Simulation summary

Al3P2As in P3m1 was studied in DFT (LDA), where its m_e* equals 0.32 m₀.

Within PBE+SOC, zincblende aluminum phosphide (in the unit cell of GaP) is found to have a m_e* of 0.33 m₀.

Within DFT (LDA), YAlN2 in C2/m is found to have a m_e* of 0.41 m₀.

Ba3Hf2TiO9 (barium hafnium titanium oxide) in P4/mmm was studied in DFT (PBEsol), where its m_e* equals 0.69 m₀.

Within DFT (PBEsol), CsRbPdBr5Cl in Imm2 (remark: doubtful) is found to have a m_e* of 0.50 m₀.

A sheet of HfZrSe4 (+1% biaxial strain in its plane) was studied in DFT (PBE) (remark: doubtful), where its m_e* equals 0.32 m₀.

Within DFT (LDA), brannerite-type thorium titanate is found to have a m_e* of 1.72 m₀.

Within DFT (PBEsol), Tl2CsScF6 (thallium cesium scandium fluoride) in I4/m is found to have a m_e* of 0.53 m₀.

Within mBJ, Pb2TiSnO6 (lead titanium tin oxide) in P4/mmm (external pressure of 9 GPa) (remark: doubtful) is found to have a m_e* of 0.92 m₀.

A two-dimensional (2D) nanosheet of WTe2 (tungsten ditelluride) (uniaxially strained by +3% along a shortest lattice vector, transverse dimensions unchanged) was studied in WC, where its m_e* equals 0.29 m₀.

Within DFT (r2SCAN), Ba2ZnTeO6 in Fm-3m is found to have a m_e* of 0.24 m₀.

Pb3Ti2SnO9 (lead titanium tin oxide) in Pm (under uniaxial strain of -1.6% in the [010] direction) was studied in DFT (PBE) (remark: doubtful), where its m_e* equals 0.78 m₀.

La2YLuO6 (lanthanum yttrium lutetium oxide) in Pm (under uniaxial strain of +3% in the [100] direction) was studied in DFT (PBE) (remark: doubtful), where its m_e* equals 1.51 m₀.

Pb5STe4 in R3m was studied in SCAN, where its m_e* equals 0.41 m₀.

Within PBE+D3(BJ), AgSbCl4 in C2/m (ε_biax = +2% in the (100) plane) (remark: doubtful) is found to have a m_e* of 0.80 m₀.

Within DFT (PBE), SnSi6C7 in R3m (external pressure of 2 GPa) is found to have a m_e* of 0.43 m₀.

MgCdZn4O6 (magnesium cadmium zinc oxide) in P2/m (ε_biax = -1.6% in the (001) plane) was studied in mBJ, where its m_e* equals 0.31 m₀.

SnGeS2 in P4mm was studied in DFT (LDA) (remark: doubtful: the gap is so narrow that the bands may be inverted), where its m_e* equals 0.33 m₀.

SrCaTe2 in P4/mmm was studied in DFT (PBEsol) (remark: doubtful), where its m_e* equals 0.34 m₀.

AgYO2 in R-3m was studied in DFT (PBE), where its m_e* equals 0.31 m₀.

Within DFT (LDA), zircon-type ScPO4 in I41/amd (+1% biaxial strain in the (001) plane, other dimensions held) (remark: doubtful) is found to have a m_e* of 2.16 m₀.

CsBa2PI2 in P-6m2 (+1.12% shear, axes [0001] and [11-20]) was studied in optB86b-vdW, where its m_e* equals 0.40 m₀.

Within optB88-vdW, Pb3HfTi2O9 (lead hafnium titanium oxide) in Cmmm (external pressure of 8 GPa) (remark: doubtful) is found to have a m_e* of 0.70 m₀.

Within DFT (PBEsol), Cu2GaAlO4 in P-3m1 (-1% biaxial strain in the (0001) plane) is found to have a m_e* of 0.54 m₀.

Within DFT (PBEsol), OsGa3 intermetallic in P4_2/mnm is found to have a m_e* of 0.57 m₀.

Within rSCAN, cubic perovskite yttrium orthoaluminate in Pm-3m is found to have a m_e* of 0.48 m₀.

SnSiO4 in Pc (+2% biaxial strain in (001), no Poisson relaxation) was studied in DFT (r2SCAN), where its m_e* equals 0.61 m₀.

Within DFT (PBEsol), SrPbSn2O6 (strontium lead tin oxide) in P4/mmm is found to have a m_e* of 0.24 m₀.

Within rev-vdW-DF2, WMo3Se2Te6 in Pm (remark: doubtful) is found to have a m_e* of 0.51 m₀.

CaSrTi2O6 (calcium strontium titanium oxide) in P4/mmm (external pressure of 1.5 GPa) was studied in DFT (PBEsol), where its m_e* equals 0.52 m₀.

Within optB88-vdW, PbZnTe2 (lead zinc telluride) in P3m1 is found to have a m_e* of 0.31 m₀.

WMoSe3Te in P3m1 (under uniaxial strain of -1.6% in the [0001] direction) was studied in PBE+D3(BJ), where its m_e* equals 0.48 m₀.